DFT results

- amorphous InGaZnO4 of low density (5.53 g/cm³), O atom (bonded to 1 In, 1 Ga and 1 Zn; 3.59 Å from the defect) at interstitial H (charge -1; as a hydroxyl; nearest metals Ga at 2.4 Å, Zn at 2.5 Å, In at 3.1 Å, Ga at 3.4 Å and Zn at 3.6 Å): DFT-r2SCAN (remark: not checked against measurements; a learned potential made the glass; metals trap two of the electrons, and in HSE06 such forms are almost never as stable as charge +1; includes a lasting rearrangement of the glass; without the cell's charged background, about 0.2 eV higher per unit of positive charge; with the core hole its sign may differ) initial-state O 1s core-level binding energy shift relative to the O average in the defect-free film -0.21 eV, initial-state ΔBE(O 1s) vs. the same atom without the defect 0.21 eV